We ran r²SCAN on orthorhombic SrCaZnAsP [Cmc2₁] and found that its refractive indices for light polarised (along a) is 2.994, its refractive indices for light polarised (along b) is 2.917 and its refractive indices for light polarised (along c) is 2.931.
When orthorhombic K₂Be₂Si₆O₁₅ [Cmc2₁] is calculated with r²SCAN, the refractive indices for light polarised (along a) is 1.531, the refractive indices for light polarised (along b) is 1.526 and the refractive indices for light polarised (along c) is 1.528.